Task: estimate the HSE06 on r2SCAN geometries result for an O atom (bonded to 1 In, 1 Ga and 2 Zn; 2.68 Å from the defect) at interstitial H (charge +1; as a hydroxyl; nearest metals Ga at 2.3 Å, Zn at 2.6 Å, In at 2.8 Å, In at 2.9 Å and In at 3.0 Å) in amorphous InGaZnO₄ (a-InGaZnO₄) (remark: such values missed their lab check; a learned potential made the glass; includes a lasting rearrangement of the glass).
Answer: ¹⁷O quadrupolar coupling constant C_Q 3.55 MHz

Q: What does r2SCAN meta-GGA give for an O atom (of a hydroxyl; neighbours Zn at 2.10 Å (which has 4 O), In at 2.21 Å (5 O), In at 2.28 Å (5 O); H at 1.007 Å; 1.01 Å from the defect) at interstitial H (charge +1; as a hydroxyl; nearest metals Ga at 2.5 Å, Zn at 2.6 Å, In at 2.7 Å, Zn at 2.8 Å and In at 3.0 Å) in amorphous In-Ga-Zn oxide (In:Ga:Zn = 2:1:1) (remark: such values missed their lab check; a learned potential made the glass; includes a lasting rearrangement of the glass; the sign means little, as η is near 1)?
A: The ¹⁷O quadrupolar coupling constant C_Q is 3.97 MHz and the η (EFG) is 0.80.

Q: What does LAK on r2SCAN geometries give for an O atom (bonded to 3 In and 1 Zn; 3.05 Å from the defect) at interstitial H (charge -1; as a hydroxyl; nearest metals In at 2.4 Å, Zn at 2.5 Å, In at 2.5 Å, In at 2.8 Å and In at 2.9 Å) in amorphous In-Ga-Zn-O (In:Ga:Zn = 4:1:1) (remark: such values missed their lab check; a learned potential made the glass; metals trap two of the electrons, and in HSE06 such forms are almost never as stable as charge +1; includes a lasting rearrangement of the glass)?
A: The ¹⁷O quadrupolar coupling constant C_Q is 1.25 MHz.